EtI adsorbed on amorphous SiO2 with 4.1 Si-CH3 per nm², coverage 0.69 per nm², intact; r2SCAN+rVV10 (remark: one small patch, and a learned potential made the glass); minimum non-bonding separation of adsorbate I from surface H: 3.02 Å; largest adsorption-induced change in I-C bond length: 0.007 Å; largest change in C-C bond length on adsorption: -0.002 Å; largest adsorption-induced change in C-H bond length: 0.001 Å